Calculated properties

At the r2SCAN+rVV10 level, Li/In co-substituted wurtzite ZnO with cation-site fractions of 25% Li and 25% In (stress-free, one quasi-random Zn24Li12In12O48 cell) (remark: not checked against measurements) shows a clamped static relative permittivity perpendicular to the c axis of 10.40 and an ε$_{zz}$ (static, z ∥ c) at constant strain of 13.48.